Computed values

## monoclinic RbTl2(IO3)2I (Cm)
DFT-r2SCAN results
density: 5.78 g/cm³
energy above competing phases: 20 meV/atom
cohesive energy: 2.90 eV/atom

## tetragonal SnSiO4 (I41/a)
DFT-r2SCAN results
density: 5.99 g/cm³
energy above competing phases: 183 meV/atom
cohesive energy: 5.48 eV/atom

## hexagonal NbSbS2 (P63/mmc)
r²SCAN+rVV10 results
density: 5.58 g/cm³
energy above competing phases: 22 meV/atom
cohesive energy: 4.85 eV/atom
states at Fermi level: 0.17 per eV per atom

## cubic Mg-Ir-Zn compound MgIrZn2 (Fm-3m)
DFT-r2SCAN results
density: 10.00 g/cm³
energy above competing phases: 60 meV/atom
cohesive energy: 3.25 eV/atom
states at Fermi level: 0.36 per eV per atom